fluorine-passivated α-Al2O3(0001) with 15.3 fluorine atoms per nm², ligand transfer F* + BCl3 → Cl* + BFCl2, which hands Cl to a top Al atom (originally bonded to 3 O and 3 F; already with 2 Cl in place of as many F), in-plane supercell area: 1.37 nm2 | r2SCAN+rVV10 (remark: a surface atom is also pulled from its site; the product has a lower form) | length of the new Cl-Al bond in the product 2.07 Å
sixfold-coordinated site on the α-AlF3 (01-12) surface, ligand transfer F* + BCl3 → Cl* + BFCl2, which hands Cl to a top Al atom (originally bonded to 6 F; already with 2 Cl in place of as many F), in-plane supercell area: 1.92 nm2 | r2SCAN+rVV10 (remark: the product has a lower form) | length of the new Cl-Al bond in the product 2.10 Å